First-principles data

compound  space group  case  theory  remark  result
LaAu2GaSi  P4/nmm  (100) surface, 10.8 Å film  PBEsol+D3(BJ)  doubtful: it includes the strain energy of another functional's geometry  surface energy 1.81 J/m2
intermetallic MnPd11  Immm  substitutional Cu on the Pd site (site 2 of 5), on 1 of 33 sublattice sites  DFT-r2SCAN  not the ground state  density of states within about 0.4 eV of the Fermi level 1.113 states/eV per atom; spin polarisation near the Fermi level -20.13 %; net spin moment of the cell 23.23 μB; largest spin moment on one atom 4.266 μB
barium niobium oxide (BaNb7O9)  P4/mmm  substitutional C on the O site (site 1 of 4), on 1 of 18 sublattice sites  DFT-PBEsol  -  density of states within about 0.4 eV of the Fermi level 0.309 states/eV per atom
intermetallic MnAl11Au  Cm  -  DFT-HSE06  -  density of states within about 0.4 eV of the Fermi level 0.341 states/eV per atom
ordered Cs1.5Rb0.5NiBi2  Amm2  -  DFT-PBEsol  -  formation energy -0.24 eV/atom
MgYGaS4  Imma  -  DFT-r2SCAN  -  median energy of the optical transitions 6.386 eV
MnP-type RhSb  -  -  HSEsol  -  density of states within about 0.2 eV of the Fermi level 0.299 states/eV per atom
Ca6Si2O  P21/c  substitutional Hf on the Ca site (site 1 of 3), on 1 of 24 sublattice sites  TM  doubtful: the moment doesn't fit the electron count, so bands are partly filled on this k-mesh  net spin moment of the cell 0.972 μB; largest spin moment on one atom 0.252 μB
(100)-oriented ordered Cs0.6Rb0.4I surface  C2/m  7.6 Å thick film  HISS  -  theoretical band gap 3.91 eV
titanium tantalum germanide (Ti2TaGe2)  P4/mbm  -  LAK  -  density of states within about 0.4 eV of the Fermi level 0.434 states/eV per atom
Ta2WGe3Si3  C2  (001) surface, 13.2 Å film  DFT-r2SCAN  -  surface energy 1.95 J/m2
NbPt2  Immm  -  r²SCAN+SOC  -  density of states within about 0.2 eV of the Fermi level 0.536 states/eV per atom; mean Fermi velocity 6.051 10⁵ m/s
rubidium gadolinium telluride (RbGdTe4)  P4/nbm  (100) slab, 10.1 Å thick film  HSEsol  doubtful: it includes the strain energy of another functional's geometry  surface energy 0.42 J/m2
intermetallic RhPt2Zn  Cmmm  neutral Zn vacancy, vs. pure elements, 32 atoms/cell  MACE-MPA-0 (machine-learned potential)  -  formation energy 1.79 eV
(110)-oriented intermetallic Ag3Cu2 surface  I4/mmm  7.9 Å thick film  DFT-r2SCAN  -  density of states within about 0.2 eV of the Fermi level 0.261 states/eV per atom
(001)-oriented Mg2GeSi2O8 surface  C2/m  15.2 Å thick film  optB88-vdW  -  electron affinity 4.31 eV
Rb2Ag2GeS4  C2/c  substitutional Cd on the Ag site (site 1 of 2), on 1 of 8 sublattice sites  DFT (LDA)  -  theoretical widest gap near the Fermi level 1.121 eV; theoretical gap between filled and empty levels 0.000 eV
rubidium potassium gold arsenide (RbKAuAs)  Ama2  substitutional Cd on the Au site, on 1 of 8 sublattice sites  r²SCAN+rVV10  doubtful: it includes the strain energy of another functional's geometry  substitution energy 1.12 eV
strontium scandate  Cmcm  substitutional Pb on the Sc site, on 1 of 12 sublattice sites  PET-OMat-S+D3(BJ) (machine-learned potential)  -  substitution energy 7.38 eV
manganese ruthenium iridium germanide (MnRuIrGe)  F-43m  (110) slab, 6.3 Å thick film  DFT-r2SCAN  -  density of states within about 0.2 eV of the Fermi level 0.750 states/eV per atom; spin polarisation near the Fermi level 1.60 %; largest spin moment on one atom 4.059 μB
(001)-oriented intermetallic CaNiIn2 surface  Cmcm  3.8 Å thick film  HSEsol  -  theoretical band gap 0.00 eV
manganese nickel sulfide (MnNi2S6)  C2/m  sheet, 2 layers thick  MS1  -  electron affinity 5.41 eV
Pb3Sn3S4Se2  P-1  neutral Sn antisite on the Pb site (site 1 of 2), 36-atom supercell  DFT-r2SCAN  doubtful: the cells may differ in a second way, such as a distortion that only some of them made, so their differences needn't come from the stated change  theoretical gap between filled and empty levels 0.161 eV
Mg3S2Se  Cc  (010) surface, 18.3 Å film  SCAN+rVV10  -  surface energy 0.69 J/m2
lithium calcium uranium fluoride (LiCaUF8)  I-4  substitutional O on the F site (3-fold site), with 6.25% oxygen  SOGGA11-X  doubtful  theoretical widest gap near the Fermi level 6.321 eV
Y4InSnC2  P-6m2  Pb substituting for In, 1 in 4  rev-vdW-DF2  doubtful: it includes the strain energy of another functional's geometry  substitution energy -0.53 eV
Fr2NiHF3  Fmm2  -  DFT-HSE06  -  mean distance from F to its nearest neighbour 1.856 Å
cesium manganese hydride (Cs3MnH5)  I4/mcm  substitutional Ba on the Cs site (8-fold site), on 1 of 12 sublattice sites  DFT-r2SCAN  -  substitution energy -0.23 eV
niobium cobalt telluride (NbCo2Te3)  P21/m  sheet, 2 layers thick  DFT (LDA)  -  work function 4.58 eV
palladium boride (Pd2B)  Pnnm  substitutional Au on the Pd site, on 1 of 16 sublattice sites  MACE-MPA-0 (machine-learned potential)  -  substitution energy 1.01 eV
ordered In0.8Al0.2P0.2Sb0.8  Imm2  -  DFT-HSE06  -  theoretical band gap 0.38 eV
lanthanum chromium fluoride (LaCrF6)  Fm-3m  neutral interstitial Cu, 32-atom supercell  DFT-r2SCAN  -  largest spin moment on one atom 2.543 μB